First-principles data

GGA-PBEsol run on SrLaGe4 (space group I-4m2) (remark: without LO-TO splitting) finished: ω_max(Γ) = 255 cm-1
PET-OMat-S (machine-learned potential) run on IrNiSi (space group F-43m) (remark: without LO-TO splitting) finished: ω_max(Γ) = 393 cm-1
r²SCAN run on monoclinic AgAuTe (space group C2/m) (remark: doubtful: it relaxed to a cell whose proportions differ from the given one's by over 8%; without LO-TO splitting) finished: ω_max(Γ) = 185 cm-1
GGA-PBEsol run on monoclinic Ga4AlAsSb4 (space group Cm) (remark: without LO-TO splitting) finished: ω_max(Γ) = 337 cm-1
GGA-PBEsol run on trigonal Ti3MoAl2 (space group P-3m1) (remark: without LO-TO splitting) finished: ω_max(Γ) = 375 cm-1
GGA-PBEsol run on triclinic Mg2Pt3Pd8 (space group P-1) (remark: without LO-TO splitting) finished: ω_max(Γ) = 280 cm-1
PET-OMat-S (machine-learned potential) run on tetragonal ScMnGe (space group P4/nmm) (remark: without LO-TO splitting) finished: ω_max(Γ) = 265 cm-1
PET-OMat-S (machine-learned potential) run on LaRhSi2 (space group Cmcm) (remark: without LO-TO splitting) finished: ω_max(Γ) = 347 cm-1
PET-MAD-S 1.6 (machine-learned potential) run on monoclinic Ta5Mo3 (space group C2/m) (remark: without LO-TO splitting) finished: ω_max(Γ) = 214 cm-1
GGA-PBEsol run on monoclinic TaNbWMo3 (space group P21/m) (remark: without LO-TO splitting) finished: ω_max(Γ) = 263 cm-1
GGA-PBEsol run on Cu2HgSiSe2Te2 (space group Fmm2) (remark: without LO-TO splitting) finished: ω_max(Γ) = 372 cm-1
GGA-PBEsol run on hexagonal Mo3Ru2Ni (space group P-6m2) (remark: without LO-TO splitting) finished: ω_max(Γ) = 253 cm-1
GGA-PBEsol run on rhombohedral Y2PtTe (space group R3m) (remark: without LO-TO splitting) finished: ω_max(Γ) = 191 cm-1
MACE-MPA-0 (machine-learned potential) run on rhombohedral BaMoF6 (space group R-3) (remark: without LO-TO splitting) finished: ω_max(Γ) = 572 cm-1
PET-OMat-S (machine-learned potential) run on hexagonal Hf3PdNi2Al3 (space group P-62m) (remark: without LO-TO splitting) finished: ω_max(Γ) = 336 cm-1
SevenNet-l3i5+D3(BJ) (machine-learned potential) run on monoclinic BaScCuTe3 (space group P21/m) (remark: without LO-TO splitting) finished: ω_max(Γ) = 220 cm-1
GGA-PBEsol run on monoclinic Y6Bi5Te (space group C2/m) (remark: without LO-TO splitting) finished: ω_max(Γ) = 166 cm-1
MACE-MPA-0 (machine-learned potential) run on MoMnFeGa (space group F-43m) (remark: without LO-TO splitting) finished: ω_max(Γ) = 238 cm-1
MACE-MPA-0 (machine-learned potential) run on Ti5In (space group P-62m) (remark: without LO-TO splitting) finished: ω_max(Γ) = 200 cm-1
PET-MAD-S 1.6 (machine-learned potential) run on Pt4AgCu5 (space group P4/mmm) (remark: without LO-TO splitting) finished: ω_max(Γ) = 225 cm-1
SevenNet-l3i5 (machine-learned potential) run on trigonal Ba2Ag (space group P-3m1) (remark: without LO-TO splitting) finished: ω_max(Γ) = 82 cm-1
MACE-MPA-0 (machine-learned potential) run on V3PdCu (space group I4mm) (remark: without LO-TO splitting) finished: ω_max(Γ) = 255 cm-1
EAM (force field) run on monoclinic Pd2Au2AgCu2 (space group C2/m) (remark: without LO-TO splitting) finished: ω_max(Γ) = 186 cm-1
PET-OMAD-S (machine-learned potential) run on tetragonal ScRu4Sn6 (space group I-42m) (remark: without LO-TO splitting) finished: ω_max(Γ) = 284 cm-1